DFT results

Q: What does PBEsol give for orthorhombic ReRu2Y2 (Immm, no. 71)?
A: The average volume per atom is 19.7 Å³/atom.